First-principles data

Crystal	Theory	Result
Si hopping along Si⁰-Si²⁺-O at a Si(001)/SiO2 interface, model A (entry 9: Si-Si 2.36 Å, Si-O-Si 138°)	PET-MAD (a learned potential, repeats: 2x2x1)	formation energy with respect to the atom in crystalline silicon 4.18 eV
Ge hopping along Si⁰-Si²⁺-O at a Si(110)/SiO2 interface, model D (entry 25: Si-Si 2.35 Å, Si-O-Si 134°) at -0.1% strain	PET-MAD (a learned potential)	formation energy with respect to the atom in crystalline silicon 2.28 eV
Si⁰ → Si²⁺ → O hop of Sb in Si(110)/SiO2 interface model C (entry 46, d_Si-Si = 2.36 Å, θ_Si-O-Si = 141°)	HSE06	formation energy with respect to the atom in crystalline silicon 3.91 eV; ΔE of the hop -1.05 eV; migration barrier 0.62 eV
S migration along the Si¹⁺–O–Si⁴⁺ path at the Si(110)/SiO2 interface (model C, crossing 10, ∠Si–O–Si = 135°)	PET-MAD (a learned potential)	formation energy with respect to the atom in crystalline silicon 1.55 eV
diffusion of boron via Si⁰–Si²⁺–O in Si(001)/SiO2 interface model B (entry 34, d(Si–Si) = 2.34 Å, ∠Si–O–Si = 145°)	HSE06	formation energy with respect to the atom in crystalline silicon 1.52 eV; ΔE of the hop 0.470 eV; migration barrier 1.07 eV